Computed values

Q: What does PBEsol, at the ground state's structure give for B2MgO6Sr2 (space group No. 12)?
A: The estimated depth of Ce³⁺'s 5d level below the conduction band is 1.31 eV.